First-principles data

Q: What does HSE06 hybrid DFT give for the Mg–F complex (Mg_{Si}–F_{i}) in 4H-SiC (4H polytype, charge 0, spin 1/2, on the quasi-cubic site of Si, about Cs symmetry, nucleus: Si with 4 C at 1.86 to 1.93 Å and 1 Mg at 2.64 Å, 1.86 Å from the atom with the most spin) (remark: the isotropic part lacks core polarization)?
A: The eigenvalue of A(²⁹Si) closest to zero is 25.9 MHz, the intermediate-magnitude principal value of the ²⁹Si hyperfine tensor is 28.9 MHz and the largest-magnitude principal value of the ²⁹Si hyperfine tensor is 30.4 MHz.

Q: What does optB86b-vdW on r2SCAN geometries give for Ag dissolved in W (Pm-3n) (remark: the same calculation in r2SCAN missed its lab check)?
A: The Q_int (equilibrium, from the most stable site) is 7.54 eV.

Q: What does LAK on r2SCAN geometries give for an O atom (bonded to 2 Ga and 1 Zn at 1.79 to 2.09 Å) in a-GaZnO (Ga:Zn = 5:1) (pristine, quenched model 6) (remark: such values missed their lab check; a learned potential made the glass)?
A: The ¹⁷O quadrupole coupling constant (C_Q) is 4.55 MHz.

Q: What does r2SCAN+rVV10 + spin-orbit coupling give for Ag on N's site in free-standing monolayer h-BN (remark: such values missed their lab check)?
A: The (2+/+) charge transition level above the VBM is -1.15 eV, the (+2/+1) charge transition level relative to the vacuum level is -7.19 eV, the (+/0) charge transition level above the VBM is 1.02 eV, the (+1/0) charge transition level relative to the vacuum level is -5.02 eV, the (0/-) charge transition level above the VBM is 4.56 eV and the (0/-1) charge transition level relative to the vacuum level is -1.48 eV.

Task: estimate the binary-encounter-Bethe (BEB) theory on G0W0 levels//ωB97X-D3(BJ) result for gaseous Ru(allyl)2 (name: bis(allyl)ruthenium) (remark: not checked against measurements; a ground state's spin is unsure).
Answer: peak total electron-impact ionisation cross-section 25.0 Å² and electron energy at the ionization cross section maximum 69 eV

Q: What does ωB97M-V/SMD//B3LYP-D4 give for the aqueous cleavage of the Ge-O bond of Ge(OH)3-OSiH3 (a cluster model of SiGe's oxide) by HF2⁻ (4 further explicit waters, etchant at 1 mol/L, associative path) (remark: this method missed its lab check)?
A: The gas-phase electronic contribution to the activation free energy at 25 °C is -67.2 kJ/mol, the continuum solvation contribution to ΔG‡ at 25 °C is 33.1 kJ/mol, the ΔZPVE term in ΔG‡ (25 °C) is 11.9 kJ/mol, the ΔH‡_thermal (25 °C, excl. ZPE) is -1.7 kJ/mol and the activation entropy term −TΔS‡ at 25 °C is 59.9 kJ/mol.

Task: estimate the HSE06 ΔSCF on r2SCAN geometries result for an O atom (neighbours Ga at 1.82 Å (which has 4 O), Zn at 1.91 Å (4 O), In at 2.08 Å (4 O); 3.29 Å from the defect) at an O vacancy holding two H (charge 0; as two H on metals; the missing O was bonded to 4 Zn; nearest metals Zn at 1.8 Å, Zn at 2.1 Å, Zn at 2.4 Å, Zn at 2.8 Å and Ga at 3.4 Å) in amorphous phase of In-Ga-Zn-O with 1:3:6 cation stoichiometry (remark: not checked against measurements; a learned potential made the glass).
Answer: O 1s core-level shift (CLS) from the mean O binding energy in the pristine film 0.52 eV

Task: estimate the r2SCAN+rVV10 result for a C atom (in C2H3O2; bonded to 2 O and C) of reacted acetic acid (split into C2H3O2 (on Y) and H (on O)) on hydroxylated bixbyite Y2O3(111), with 3.1 bridging OH per nm² (coverage 0.52 per nm²) (remark: other products may be lower).
Answer: distance from C to its nearest bonded O neighbour 1.25 Å, max. C-O bond distance 1.27 Å, C–C bond length 1.51 Å and height h above the top non-H atom of the adsorbate-free slab 1.0 Å

Q: What does RPBE on r2SCAN geometries give for substitutional Au in Zr (P6_3/mmc) (remark: not checked against measurements)?
A: The dissolution energy of Au, referenced to bulk Au is -0.72 eV.

Q: What does r2SCAN meta-GGA give for a Zn atom (neighbours O at 1.89, 2.02, 2.03 and 2.05 Å; nearest metal In at 2.77 Å; 1.33 Å from the defect) at an O vacancy (charge +2; the missing O was bonded to 3 In and 1 Zn; nearest metals Zn at 1.3 Å, In at 2.3 Å, In at 2.4 Å, In at 2.9 Å and Zn at 3.2 Å) in a-InZnO (In:Zn = 5:1) (remark: such values missed their lab check; a learned potential made the glass; includes a lasting rearrangement of the glass)?
A: The ⁶⁷Zn quadrupolar coupling constant C_Q is -24.1 MHz and the quadrupolar asymmetry parameter ηQ is 0.34.

Task: estimate the HSE06//r2SCAN+rVV10 result for a Ge(100)-(2×1) slab with one H per dimer atom, after 0.8 HCl molecules per nm² are adsorbed (surface unit cell of 1.28 nm²) (remark: a rebuilt layer, which a real surface needn't reach; r2SCAN+rVV10 missed its lab check on level shifts).
Answer: vacuum level offset between the modified and unmodified surfaces (modified minus unmodified), referenced to the bulk-like region of the slab 0.32 eV

Q: What does ωB97X-D3(BJ) give for the product complex (PC) for the abstraction VCl4(g) + CH3(g) → VCl3(g) + CH3Cl(g) (triplet state)?
A: The scissile V–Cl bond distance is 2.41 Å, the vanadium-chlorine bond order from Mayer analysis for the bond that the reaction breaks is 0.47, the carbon–chlorine distance for the bond that the reaction forms is 1.79 Å and the Mayer bond order for the carbon–chlorine bond established in the course of the reaction is 0.89.

Task: estimate the harmonic transition-state theory on rev-vdW-DF2 result for CHC* → CH* + C* on Ir(100) (remark: this method missed its lab check on barriers).
Answer: log10 of the forward rate constant in s⁻¹ at 200 °C -0.8, log10 of the forward rate constant in s⁻¹ at 300 °C 1.6, log10 of the forward rate constant in s⁻¹ at 400 °C 3.3 and log10 of the site-normalized backward rate constant in s⁻¹ at unit coverages, 300 °C -4.0

Q: What does harmonic transition-state theory on optB88-vdW//rev-vdW-DF2 give for the reaction HCHO* → HCO* + H* on Ru(0001) precovered with 1.3 dmpd per nm² (1.59 nm² cell, dmpd: 2,4-dimethylpentadienyl) (remark: the same calculation in rev-vdW-DF2 missed its lab check on clean surfaces' barriers; an adsorbed state may be short-lived)?
A: The log10 of the site-normalized backward rate constant in s⁻¹ at unit coverages, 300 °C is 6.7.

Q: What does ωB97M-V/SMD//B3LYP-D4 give for the Si(OSiH3)2(NH2)-NHSiH3 + H2PO4⁻ reaction in water (Si–N cleavage, silicon oxynitride cluster model) (associative attack at 1 molar etchant, with 3 more water molecules included explicitly) (remark: this method missed its lab check; no saddle was found, so a constrained structure stands in for it)?
A: The Gibbs free energy of the first transition state (Si-O bond formation) relative to the separated reactants at 25 °C is 40.5 kJ/mol.

Task: estimate the PBEsol on r2SCAN+rVV10 geometries result for a free-standing (101) slab of nonpolar orthorhombic (Pbcn) HfO2 with 8 cation layers (planes indexed using lattice constants 4.9, 5.7, 5.2 Å, after adsorption of 2 H2O on each face of the 41 Å² cell) (remark: not checked against measurements; sensitive to the arrangement of H).
Answer: abs. face-to-face vacuum-level offset 0.00 eV